Relaxed structures from a DFT study of NiSi2 (Fm-3m); fluorite-type structure, in shear on (111) along [11-2]

They can include metastable forms, forms that only their symmetry keeps from distorting, and reference structures, such as a clean host or a free molecule. Many lattices were held, and may come from another functional.

The crystal (NiSi2), relaxed in r2SCAN with its shear strain held at 1.4% and its other strains free:
{"group": "C2/m", "cell": {"a": 6.563, "b": 3.818, "c": 3.828, "beta": 125.58}, "sites": [["Ni", "2a", 0, 0, 0], ["Si", "4i", 0.2497, 0, 0.7495]]}

The crystal (NiSi2), relaxed in r2SCAN with its shear strain held at 3.5% and its other strains free:
{"group": "C2/m", "cell": {"a": 6.522, "b": 3.834, "c": 3.862, "beta": 126.09}, "sites": [["Ni", "2a", 0, 0, 0], ["Si", "4i", 0.2492, 0, 0.7485]]}

The crystal (NiSi2), relaxed in r2SCAN with its shear strain held at 7% and its other strains free:
{"group": "C2/m", "cell": {"a": 6.463, "b": 3.853, "c": 3.922, "beta": 126.98}, "sites": [["Ni", "2a", 0, 0, 0], ["Si", "4i", 0.2481, 0, 0.7469]]}

The crystal (NiSi2), relaxed in r2SCAN with its shear strain held at 10.5% and its other strains free:
{"group": "C2/m", "cell": {"a": 6.418, "b": 3.863, "c": 3.989, "beta": 127.88}, "sites": [["Ni", "2a", 0, 0, 0], ["Si", "4i", 0.2468, 0, 0.745]]}

The crystal (NiSi2), relaxed in r2SCAN with its shear strain held at 14% and its other strains free:
{"group": "C2/m", "cell": {"a": 6.387, "b": 3.869, "c": 4.061, "beta": 128.77}, "sites": [["Ni", "2a", 0, 0, 0], ["Si", "4i", 0.2456, 0, 0.7429]]}

The crystal (NiSi2), relaxed in r2SCAN with its shear strain held at 17.5% and its other strains free:
{"group": "C2/m", "cell": {"a": 6.363, "b": 3.877, "c": 4.138, "beta": 129.62}, "sites": [["Ni", "2a", 0, 0, 0], ["Si", "4i", 0.2449, 0, 0.7409]]}

The crystal (NiSi2), relaxed in r2SCAN with its shear strain held at 21% and its other strains free:
{"group": "C2/m", "cell": {"a": 6.35, "b": 3.883, "c": 4.22, "beta": 130.5}, "sites": [["Ni", "2a", 0, 0, 0], ["Si", "4i", 0.2444, 0, 0.7379]]}

The crystal (NiSi2), relaxed in r2SCAN with its shear strain held at 24.5% and its other strains free:
{"group": "C2/m", "cell": {"a": 6.337, "b": 3.882, "c": 4.308, "beta": 131.11}, "sites": [["Ni", "2a", 0, 0, 0], ["Si", "4i", 0.2439, 0, 0.7234]]}

The crystal (NiSi2), relaxed in r2SCAN with its shear strain held at 28% and its other strains free:
{"group": "C2/m", "cell": {"a": 6.365, "b": 3.856, "c": 4.423, "beta": 131.62}, "sites": [["Ni", "2a", 0, 0, 0], ["Si", "4i", 0.2425, 0, 0.6964]]}

The crystal (NiSi2), relaxed in r2SCAN with its shear strain held at 26.25% and its other strains free:
{"group": "C2/m", "cell": {"a": 6.338, "b": 3.871, "c": 4.361, "beta": 131.28}, "sites": [["Ni", "2a", 0, 0, 0], ["Si", "4i", 0.2433, 0, 0.7089]]}

The crystal (NiSi2), relaxed in r2SCAN with its shear strain held at 25.38% and its other strains free:
{"group": "C2/m", "cell": {"a": 6.334, "b": 3.878, "c": 4.333, "beta": 131.19}, "sites": [["Ni", "2a", 0, 0, 0], ["Si", "4i", 0.2437, 0, 0.716]]}

The crystal (NiSi2), relaxed in r2SCAN with its shear strain held at 23.76% and its other strains free:
{"group": "C2/m", "cell": {"a": 6.34, "b": 3.885, "c": 4.288, "beta": 131.03}, "sites": [["Ni", "2a", 0, 0, 0], ["Si", "4i", 0.244, 0, 0.7287]]}

The crystal (NiSi2), relaxed in PBEsol with its shear strain held at 1.4% and its other strains free:
{"group": "C2/m", "cell": {"a": 6.574, "b": 3.824, "c": 3.835, "beta": 125.58}, "sites": [["Ni", "2a", 0, 0, 0], ["Si", "4i", 0.2497, 0, 0.7494]]}

The crystal (NiSi2), relaxed in PBEsol with its shear strain held at 3.5% and its other strains free:
{"group": "C2/m", "cell": {"a": 6.533, "b": 3.839, "c": 3.869, "beta": 126.08}, "sites": [["Ni", "2a", 0, 0, 0], ["Si", "4i", 0.2491, 0, 0.7484]]}

The crystal (NiSi2), relaxed in PBEsol with its shear strain held at 7% and its other strains free:
{"group": "C2/m", "cell": {"a": 6.474, "b": 3.857, "c": 3.93, "beta": 126.94}, "sites": [["Ni", "2a", 0, 0, 0], ["Si", "4i", 0.248, 0, 0.7467]]}

The crystal (NiSi2), relaxed in PBEsol with its shear strain held at 10.5% and its other strains free:
{"group": "C2/m", "cell": {"a": 6.428, "b": 3.867, "c": 3.996, "beta": 127.84}, "sites": [["Ni", "2a", 0, 0, 0], ["Si", "4i", 0.2467, 0, 0.7447]]}

The crystal (NiSi2), relaxed in PBEsol with its shear strain held at 14% and its other strains free:
{"group": "C2/m", "cell": {"a": 6.393, "b": 3.871, "c": 4.067, "beta": 128.72}, "sites": [["Ni", "2a", 0, 0, 0], ["Si", "4i", 0.2455, 0, 0.7426]]}

The crystal (NiSi2), relaxed in PBEsol with its shear strain held at 17.5% and its other strains free:
{"group": "C2/m", "cell": {"a": 6.365, "b": 3.878, "c": 4.142, "beta": 129.58}, "sites": [["Ni", "2a", 0, 0, 0], ["Si", "4i", 0.2448, 0, 0.7407]]}

The crystal (NiSi2), relaxed in PBEsol with its shear strain held at 21% and its other strains free:
{"group": "C2/m", "cell": {"a": 6.353, "b": 3.882, "c": 4.223, "beta": 130.46}, "sites": [["Ni", "2a", 0, 0, 0], ["Si", "4i", 0.2443, 0, 0.7385]]}

The crystal (NiSi2), relaxed in PBEsol with its shear strain held at 24.5% and its other strains free:
{"group": "C2/m", "cell": {"a": 6.339, "b": 3.885, "c": 4.308, "beta": 131.18}, "sites": [["Ni", "2a", 0, 0, 0], ["Si", "4i", 0.2439, 0, 0.7287]]}

The crystal (NiSi2), relaxed in PBEsol with its shear strain held at 28% and its other strains free:
{"group": "C2/m", "cell": {"a": 6.341, "b": 3.872, "c": 4.408, "beta": 131.72}, "sites": [["Ni", "2a", 0, 0, 0], ["Si", "4i", 0.2434, 0, 0.7062]]}

The crystal (NiSi2), relaxed in PBEsol with its shear strain held at 26.25% and its other strains free:
{"group": "C2/m", "cell": {"a": 6.335, "b": 3.881, "c": 4.355, "beta": 131.46}, "sites": [["Ni", "2a", 0, 0, 0], ["Si", "4i", 0.2438, 0, 0.7191]]}

The crystal (NiSi2), relaxed in PBEsol with its shear strain held at 27.12% and its other strains free:
{"group": "C2/m", "cell": {"a": 6.338, "b": 3.877, "c": 4.381, "beta": 131.6}, "sites": [["Ni", "2a", 0, 0, 0], ["Si", "4i", 0.2436, 0, 0.7129]]}

The crystal (NiSi2), relaxed in PBEsol with its shear strain held at 25.65% and its other strains free:
{"group": "C2/m", "cell": {"a": 6.336, "b": 3.883, "c": 4.339, "beta": 131.37}, "sites": [["Ni", "2a", 0, 0, 0], ["Si", "4i", 0.2438, 0, 0.7229]]}

The crystal (NiSi2), relaxed in RPBE with its shear strain held at 1.4% and its other strains free:
{"group": "C2/m", "cell": {"a": 6.674, "b": 3.882, "c": 3.893, "beta": 125.58}, "sites": [["Ni", "2a", 0, 0, 0], ["Si", "4i", 0.2497, 0, 0.7494]]}

The crystal (NiSi2), relaxed in RPBE with its shear strain held at 3.5% and its other strains free:
{"group": "C2/m", "cell": {"a": 6.631, "b": 3.897, "c": 3.927, "beta": 126.07}, "sites": [["Ni", "2a", 0, 0, 0], ["Si", "4i", 0.2491, 0, 0.7483]]}

The crystal (NiSi2), relaxed in RPBE with its shear strain held at 7% and its other strains free:
{"group": "C2/m", "cell": {"a": 6.57, "b": 3.916, "c": 3.989, "beta": 126.92}, "sites": [["Ni", "2a", 0, 0, 0], ["Si", "4i", 0.2479, 0, 0.7464]]}

The crystal (NiSi2), relaxed in RPBE with its shear strain held at 10.5% and its other strains free:
{"group": "C2/m", "cell": {"a": 6.523, "b": 3.929, "c": 4.055, "beta": 127.82}, "sites": [["Ni", "2a", 0, 0, 0], ["Si", "4i", 0.2467, 0, 0.7445]]}

The crystal (NiSi2), relaxed in RPBE with its shear strain held at 14% and its other strains free:
{"group": "C2/m", "cell": {"a": 6.487, "b": 3.935, "c": 4.127, "beta": 128.72}, "sites": [["Ni", "2a", 0, 0, 0], ["Si", "4i", 0.2455, 0, 0.7426]]}

The crystal (NiSi2), relaxed in RPBE with its shear strain held at 17.5% and its other strains free:
{"group": "C2/m", "cell": {"a": 6.46, "b": 3.941, "c": 4.203, "beta": 129.6}, "sites": [["Ni", "2a", 0, 0, 0], ["Si", "4i", 0.2447, 0, 0.7406]]}

The crystal (NiSi2), relaxed in RPBE with its shear strain held at 21% and its other strains free:
{"group": "C2/m", "cell": {"a": 6.448, "b": 3.944, "c": 4.286, "beta": 130.49}, "sites": [["Ni", "2a", 0, 0, 0], ["Si", "4i", 0.2441, 0, 0.7381]]}

The crystal (NiSi2), relaxed in RPBE with its shear strain held at 28% and its other strains free:
{"group": "C2/m", "cell": {"a": 6.447, "b": 3.914, "c": 4.486, "beta": 131.56}, "sites": [["Ni", "2a", 0, 0, 0], ["Si", "4i", 0.2421, 0, 0.6978]]}

The crystal (NiSi2), relaxed in RPBE with its shear strain held at 26.25% and its other strains free:
{"group": "C2/m", "cell": {"a": 6.426, "b": 3.93, "c": 4.426, "beta": 131.24}, "sites": [["Ni", "2a", 0, 0, 0], ["Si", "4i", 0.2429, 0, 0.7098]]}

The crystal (NiSi2), relaxed in RPBE with its shear strain held at 25.38% and its other strains free:
{"group": "C2/m", "cell": {"a": 6.424, "b": 3.937, "c": 4.398, "beta": 131.15}, "sites": [["Ni", "2a", 0, 0, 0], ["Si", "4i", 0.2433, 0, 0.7168]]}

The crystal (NiSi2), relaxed in RPBE with its shear strain held at 24.5% and its other strains free:
{"group": "C2/m", "cell": {"a": 6.428, "b": 3.94, "c": 4.374, "beta": 131.04}, "sites": [["Ni", "2a", 0, 0, 0], ["Si", "4i", 0.2435, 0, 0.7228]]}

The crystal (NiSi2), relaxed in RPBE with its shear strain held at 23.93% and its other strains free:
{"group": "C2/m", "cell": {"a": 6.431, "b": 3.942, "c": 4.359, "beta": 130.97}, "sites": [["Ni", "2a", 0, 0, 0], ["Si", "4i", 0.2436, 0, 0.7265]]}
